Computed values

ReNCl4 (I4)
functional: r2SCAN+rVV10
formation energy: -0.65 eV per atom

NaPb2NbO5 (P4mm)
functional: vdW-DF-cx
formation energy: -1.90 eV per atom

SrFeP (P6_3/mmc)
functional: r²SCAN
formation energy: -0.62 eV per atom

La2AgIn (Fm-3m)
functional: r²SCAN
formation energy: -0.45 eV per atom

aluminum niobate (Cmc2_1)
functional: r²SCAN
formation energy: -3.05 eV per atom

W2Be10C7 (R-3m)
functional: r2SCAN+rVV10
formation energy: -0.24 eV per atom

lithium antimonate (R3c)
functional: HSE06
formation energy: -1.68 eV per atom

Ba5PdPbSi (Fmmm)
functional: r²SCAN
formation energy: -0.57 eV per atom

Nb5TcSi2 (I4/mcm)
functional: r²SCAN
formation energy: -0.40 eV per atom

NaIrSn3 (P3_121)
functional: PBE
formation energy: -0.15 eV per atom

silver dicyanamide (P3_121)
functional: r2SCAN+rVV10
formation energy: 0.39 eV per atom

LiMgPdSb (F-43m)
functional: PBE
formation energy: -0.58 eV per atom

Ca2Mo3O8 (P6_3mc)
functional: r2SCAN+U
formation energy: -2.37 eV per atom

Li3CuS2 (P3m1)
functional: r²SCAN
formation energy: -1.09 eV per atom

GaCrWO6 (P-42_1m)
functional: r2SCAN+U
formation energy: -2.23 eV per atom

beta-beryllium oxide
functional: r²SCAN
formation energy: -2.96 eV per atom
experimental value: BeO (bromellite, P63mc): formation enthalpy -609.4 kJ/mol (298.15 K)